ordered TiGe0.25Si1.75 [I212121, #24] | DFT-r2SCAN | ρ 4.49 g/cm3 | E_hull (compound itself excluded from the hull) 45 meV per atom | cohesive energy per atom 5.11 eV atom⁻¹ | DOS at the Fermi level 0.36 per eV per atom
ordered AgSn0.25Ge0.75PH3I2Br [P1, #1] | HSE06 with spin-orbit coupling where it matters, averaged at 300 K, over all directions | direction-averaged hole mass from HSE06 0.38 mₑ